- SiP (R-3m), at 4.5 GPa: SevenNet-l3i5+D3(BJ) (machine-learned potential) lowest optical phonon at the zone centre (negative if imaginary) 89.55 cm⁻¹
- Pt3AuAl8 (Pm-3m): EAM (force field) lowest optical phonon at the zone centre (negative if imaginary) -46.83 cm⁻¹
- Mg5OTe4 (I-4m2): r2SCAN lowest optical phonon at the zone centre (negative if imaginary) 32.10 cm⁻¹, mean electronic relative permittivity 5.191, long-wavelength refractive index (mean over directions) 2.278, birefringence (extraordinary less ordinary index) 0.119
- Ta2AgPdAl2 (C2/m), lattice fixed to that of Ta2CuPdAl2: SevenNet-l3i5 (machine-learned potential) lowest optical phonon at the zone centre (negative if imaginary) 58.86 cm⁻¹
- Pb4CdSTe4 (R-3m), +1% strain applied along the [1-100] axis: HSE06 lowest optical phonon at the zone centre (negative if imaginary) 10.76 cm⁻¹
- YNi2Ga (R-3m): SevenNet-l3i5 (machine-learned potential) lowest optical phonon at the zone centre (negative if imaginary) 90.14 cm⁻¹
- AsTe2 (C2/m): rVV10 lowest optical phonon at the zone centre (negative if imaginary) -59.24 cm⁻¹
- Ti3W2Al (P4/mmm): PET-OMat-S (machine-learned potential) lowest optical phonon at the zone centre (negative if imaginary) 87.42 cm⁻¹
- Ca2SnGeSe4 (P2/m): B3LYP lowest optical phonon at the zone centre (negative if imaginary) -72.16 cm⁻¹
- Ca2Ir2ZnSi (P4mm): PET-MAD-S 1.6 (machine-learned potential) lowest optical phonon at the zone centre (negative if imaginary) 101.2 cm⁻¹
- ordered Mg0.2Cd0.4Zn0.4O (R3m), +2% biaxial (10-10) strain at constant perpendicular cell length: HSE06 lowest optical phonon at the zone centre (negative if imaginary) 42.12 cm⁻¹
- SrAgBi (I4_1md), at p = 2 GPa: r2SCAN lowest optical phonon at the zone centre (negative if imaginary) 24.29 cm⁻¹
- Ti2TaW5 (C2/m), +4.5% biaxial strain in the (001) plane, other dimensions held: EAM (force field) lowest optical phonon at the zone centre (negative if imaginary) 78.75 cm⁻¹
- Hf2ZrRuN4 (P4mm): PBEsol lowest optical phonon at the zone centre (negative if imaginary) -202.0 cm⁻¹
- Na3Pd (I4/mmm): MACE-MPA-0 (machine-learned potential) lowest optical phonon at the zone centre (negative if imaginary) 72.59 cm⁻¹
- cobalt digermanide (Cmce), +3% isotropic strain within the (100) plane: PBEsol lowest optical phonon at the zone centre (negative if imaginary) 104.8 cm⁻¹
- Hf2N2O (I4/mmm): PBEsol lowest optical phonon at the zone centre (negative if imaginary) 168.5 cm⁻¹, mean electronic relative permittivity 5.488, lattice thermal conductivity across the c axis at 300 K 29.49 W/(m K), long-wavelength refractive index (mean over directions) 2.343
- Ti2V3Cr (R-3m): MACE-MPA-0 (machine-learned potential) (remark: doubtful: it relaxed to a cell whose proportions differ from the given one's by over 8%) lowest optical phonon at the zone centre (negative if imaginary) 137.2 cm⁻¹
- lead(II) metasilicate (Pm-3m): B3PW91 lowest optical phonon at the zone centre (negative if imaginary) 121.7 cm⁻¹
- FeCu2Ga4 (I4/mmm), -1% biaxial strain in the (100) plane: PBEsol lowest optical phonon at the zone centre (negative if imaginary) 68.64 cm⁻¹
- hafnium monosulfide (P6_3/mmc): HSEsol lowest optical phonon at the zone centre (negative if imaginary) 130.0 cm⁻¹
- NbAu (Pmma): HSE06 lowest optical phonon at the zone centre (negative if imaginary) 60.60 cm⁻¹
- powellite (calcium molybdenum oxide), -1.5% strain applied along the [110] axis: PET-OMAD-S (machine-learned potential) lowest optical phonon at the zone centre (negative if imaginary) 102.7 cm⁻¹
- In2Ga2SSe3 (Pm): rVV10 lowest optical phonon at the zone centre (negative if imaginary) 45.44 cm⁻¹